orthorhombic Mn3MgSTe3 in Amm2 was studied in LAK (remark: not the ground state; doubtful: it includes the strain energy of another functional's geometry), where its formation energy equals -0.81 eV/atom.

cubic Li3Zn in Pm-3m was studied in RPA@r2SCAN, where its formation energy equals -0.05 eV/atom.

Within PET-MAD-S 1.6 (machine-learned potential), tetragonal Ga2InP2As in I-4m2 is found to have a formation energy of -0.43 eV/atom.

RbLiTe in P4/nmm was studied in r²SCAN, where its formation energy equals -1.27 eV/atom.

Within DFT-LDA, tetragonal Ca2Sr2As2S in I4/mmm is found to have a formation energy of -1.38 eV/atom.

Within SevenNet-l3i5 (machine-learned potential), monoclinic AlGaIn2Sb3P in Cm is found to have a formation energy of -0.17 eV/atom.

Within RPA@r2SCAN, KCaIrH6 in F-43m is found to have a formation energy of -0.51 eV/atom.

trigonal NbLiO3 was studied in MS2, where its formation energy equals -2.74 eV/atom. As measured, NbLiO3 (R3c) has a formation enthalpy of -1338 kJ/mol.

Within GGA-PBEsol, tetragonal Ag3Co4Ti in I4/mmm (remark: doubtful) is found to have a formation energy of 0.26 eV/atom.

Within HSE, SrCaCuGa in R3m (remark: doubtful: it includes the strain energy of another functional's geometry) is found to have a formation energy of -0.25 eV/atom.

Within SevenNet-l3i5 (machine-learned potential), tetragonal AuPt3 in P4/mmm is found to have a formation energy of 0.05 eV/atom.

orthorhombic Al3As2Bi in Imm2 was studied in N12, where its formation energy equals -0.09 eV/atom.